First-principles data

r²SCAN gives low-temperature phase MnBi (P63/mmc, No. 194) a magnetic moment per atom of 2.0 Bohr magnetons per atom. Experiment gives it a saturation moment per atom of 1.92 μB (NiAs type, low-temperature phase). GGA-PBEsol gives tetragonal Li2La2Pr4Ga (I4/mmm, No. 139) (remark: 4f moments left out) a magnetic moment per atom of 0.0 Bohr magnetons per atom. r2SCAN+D4 predicts that Cd5Bi2 (R-3m) has a magnetic moment per atom of 0.0 Bohr magnetons per atom. r2SCAN+rVV10 predicts that rhombohedral ZnBeSe2 (R3m, No. 160) has a magnetic moment per atom of 0.0 Bohr magnetons per atom. r²SCAN predicts that Ba7Hf(BO3)6 (R-3) has a magnetic moment per atom of 0.0 Bohr magnetons per atom. r²SCAN predicts that cubic Y4MnGa12 (Im-3m, No. 229) has a magnetic moment per atom of 0.1 Bohr magnetons per atom. r²SCAN gives rhombohedral LiWSbO6 (R3, No. 146) a magnetic moment per atom of 0.0 Bohr magnetons per atom. r²SCAN predicts that orthorhombic ZrNiBeB (Cmcm, No. 63) has a magnetic moment per atom of 0.0 Bohr magnetons per atom. r²SCAN predicts that cubic Ag3AsO4 (P-43n, No. 218) has a magnetic moment per atom of 0.0 Bohr magnetons per atom. r²SCAN predicts that Sc3BN (P-3m1) (remark: the magnetic order is undecided) has a magnetic moment per atom of 0.1 Bohr magnetons per atom. HSE predicts that ZnGa2HfN4 (I-42m) has a magnetic moment per atom of 0.0 Bohr magnetons per atom. r²SCAN gives cubic MnFeCo2 (Fm-3m, No. 225) a magnetic moment per atom of 2.3 Bohr magnetons per atom. r²SCAN predicts that Li4Al3Ge3Nb5O25 (P1) has a magnetic moment per atom of 0.0 Bohr magnetons per atom. r²SCAN predicts that tetragonal AgAuIn2S4 (I-4, No. 82) has a magnetic moment per atom of 0.0 Bohr magnetons per atom. r²SCAN predicts that orthorhombic MgSnVO3F3 (Pmn21, No. 31) (remark: the magnetic order is undecided) has a magnetic moment per atom of 0.2 Bohr magnetons per atom. r²SCAN predicts that tetragonal HfZrCu2 (P4mm, No. 99) has a magnetic moment per atom of 0.0 Bohr magnetons per atom. r²SCAN gives Rb4SnO4 (P-421c) a magnetic moment per atom of 0.0 Bohr magnetons per atom. r2SCAN+rVV10 gives tetragonal LiScSb4O8 (P-4b2, No. 117) a magnetic moment per atom of 0.0 Bohr magnetons per atom. r2SCAN+rVV10 predicts that AlB2-type HfB2 (P6/mmm) has a magnetic moment per atom of 0.0 Bohr magnetons per atom. r²SCAN gives orthorhombic Re3CoIr (Cmcm, No. 63) a magnetic moment per atom of 0.0 Bohr magnetons per atom. optB86b-vdW predicts that trigonal TlTe2 (P-3m1, No. 164) has a magnetic moment per atom of 0.0 Bohr magnetons per atom. r²SCAN gives orthorhombic HfNbMoGa2 (Cmmm, No. 65) a magnetic moment per atom of 0.0 Bohr magnetons per atom. r²SCAN gives RbZnIn2P3 (Ama2) a magnetic moment per atom of 0.0 Bohr magnetons per atom. r2SCAN+rVV10 gives tetragonal HgZnSnTe4 (P-421m, No. 113) a magnetic moment per atom of 0.0 Bohr magnetons per atom. r²SCAN predicts that monoclinic KCa3Al3Ge3O14 (Cm, No. 8) has a magnetic moment per atom of 0.0 Bohr magnetons per atom. r2SCAN+D4 gives tetragonal HfTe (P4/nmm, No. 129) a magnetic moment per atom of 0.0 Bohr magnetons per atom. r²SCAN gives tetragonal In3Sn3Sb2 (P-4m2, No. 115) a magnetic moment per atom of 0.0 Bohr magnetons per atom. optB86b-vdW gives rhombohedral Ca2Hf2N3 (R-3m, No. 166) a magnetic moment per atom of 0.0 Bohr magnetons per atom. HSE predicts that Chevrel-phase UMo6S8 has a magnetic moment per atom of 0.0 Bohr magnetons per atom. r²SCAN predicts that Li3UO3N (P63/mmc) has a magnetic moment per atom of 0.0 Bohr magnetons per atom. vdW-DF3-opt2 gives MgBeC (R3m) a magnetic moment per atom of 0.0 Bohr magnetons per atom. r²SCAN gives orthorhombic Ba4Bi3O11 (Amm2, No. 38) a magnetic moment per atom of 0.0 Bohr magnetons per atom.